First-principles data

Task: estimate the r2SCAN+rVV10 result for polar orthorhombic (Pca21) Hf0.5Zr0.5O2 with Sr on 3.12% of the cation sites and compensating vacancies on 1.56% of the O sites ((111) film at +3% biaxial strain, one quasi-random Zr16Hf15SrO63 cell) (remark: not checked against measurements).
Answer: lattice constant a 5.326 Å, lattice constant b 5.112 Å and lattice constant c 5.135 Å